{"compound": "gas-phase ion-pair formation e⁻ + TeH(NEt2) → TeH⁻ + NEt2⁺ (rearranged) + e⁻", "method": "ωB97M-V//ωB97X-D3(BJ)", "remark": "not checked against measurements", "thermochemical threshold E_th(0 K) [eV]": 4.70}
{"compound": "the gas-phase dissociative ionization e⁻ + Ta(NEt)F3 → TaF3 + NEt⁺ (rearranged) + 2 e⁻", "method": "CCSD(T)//ωB97X-D3(BJ)", "remark": "not checked against measurements", "thermochemical threshold E_th(0 K) [eV]": 12.81}
{"compound": "the gas-phase dissociative ionization e⁻ + NbCl5(thf) → NbCl4(thf) + Cl⁺ + 2 e⁻", "system": "thf: tetrahydrofuran", "method": "PBE0-D3(BJ)//ωB97X-D3(BJ)", "remark": "not checked against measurements", "thermochemical threshold E_th(0 K) [eV]": 15.85}
{"compound": "gas-phase dissociative ionization e⁻ + NbF5(NCMe) → NbF5 + MeCN⁺ + 2 e⁻", "system": "NCMe: acetonitrile", "method": "r2SCAN-D4//ωB97X-D3(BJ)", "remark": "not checked against measurements", "thermochemical threshold E_th(0 K) [eV]": 12.52}